Y2MnCuC in P4/mmm, no. 123 / r²SCAN / Curie–Weiss temperature 461 K